{"compound": "ordered Sc₀.₅In₀.₅N", "space_group": "P4/mmm, #123", "system": "(110) slab, film thickness 9.2 Å", "method": "DFT (PBE)", "remark": "doubtful: the gap is so narrow that the bands may be crossed or inverted", "theoretical minimum direct band gap [eV]": 0.492}
{"compound": "3C-SiC", "space_group": "F-43m", "system": "Ga substituting for Si, 1 in 16", "method": "DFT (LDA)", "remark": "doubtful", "net spin magnetization integrated over the cell [μ_B]": 0.279, "highest spin magnetic moment among all atomic sites [μ_B]": 0.033}
{"compound": "NiFe", "space_group": "R3̄m, #166", "system": "(112̄0) slab, film thickness 8.7 Å", "method": "DFT (PBEsol)", "magnetization M [μB/atom]": 1.68}
{"compound": "Lu₂Zn₁₇", "space_group": "R3̄m, #166", "method": "AM05", "near-Fermi-level density of states (DOS, window half-width ≈ 0.4 eV) [states/eV per atom]": 0.218}
{"compound": "Si₂P₂O", "space_group": "Cmc2₁, #36", "method": "DFT (PBE)", "K0 [GPa]": 38}
{"compound": "As₂Se₃", "space_group": "C2/m, #12", "system": "nanosheet, 1-layer", "method": "revPBE+D3(BJ)", "CBM depth below vacuum [eV]": 4.21}
{"compound": "CdHgSTe", "space_group": "P3m1, #156", "system": "(112̄0) slab, film thickness 8.9 Å", "method": "r2SCAN+D4", "VBM depth below vacuum [eV]": 5.78}
{"compound": "Cu₂Sb", "space_group": "P4/nmm, #129", "system": "(001) slab, film thickness 18.4 Å", "method": "PBE+D3(BJ)", "remark": "doubtful: it includes the strain energy of another functional's geometry", "surface energy γ [J m-2]": 1.14}